Simulation summary

Q: What does ωB97X-D3(BJ) give for the gas-phase ligand exchange Al(CH3)2Cl + Si(CH3)3(N(CH3)2) → Al(N(CH3)2)(CH3)Cl + Si(CH3)4?
A: The entropy change from separated reactants to the transition state on the singlet potential energy surface at 298 K and 1 bar is -245.3 J/(mol K) and the zero-point energy of the singlet transition state relative to the separated reactants is 16.2 kJ/mol.